Calculated properties

[PBE+D3(BJ)] Pt2SSe3 in P2/m, -3% uniaxial strain along [010]: distance from S to its farthest first-shell neighbor = 2.418 Å, average strain perpendicular to the loading direction = 1.315 %
[r2SCAN] Ta2S5 in Cmmm, at 3 GPa: distance from S to its farthest first-shell neighbor = 2.513 Å, volume change = -3.906 %
[r2SCAN+rVV10] Ge₂SSe in Pm, #6, biaxially strained by +1% in the (001) plane: distance from S to its farthest first-shell neighbor = 2.464 Å, strain component in the direction normal to (001) = -0.524 %
[PBEsol] KMoS₂ in P-1, #2: distance from S to its farthest first-shell neighbor = 2.599 Å